Simulation summary

Within RPBE ΔSCF on r2SCAN+rVV10 geometries, a surface Co atom (bonded to 9 Co, and to Ti of the adsorbate; 0.1 Å below the adsorbate-free surface's top heavy atom; one of 2 alike) beside the adsorbed product of the step TiCl3* → TiCl2* + Cl* (earlier: TiCl4 dissociates at its bond to Cl) on bare Co(0001) (coverage 1.19 per nm²) (remark: its lab check passed, but had no case like this; its calibration, in a metal, may not carry over; the product may have lower forms; about the mean of a spin-split line) is found to have an E_B(Co 2p3/2) (E_F = 0, calibrated to one experimental line) of 778.37 eV.